{"formula": "AlInNSb", "sg": "Cm, #8", "case": "biaxially strained by +2% in the (010) plane, cell otherwise fixed", "xc": "GGA-PBEsol", "mean distance to the nearest neighbour [Å]": 2.185, "shortest distance from Al to its first shell of neighbours [Å]": 1.849, "longest distance from Al to its first shell of neighbours [Å]": 1.918}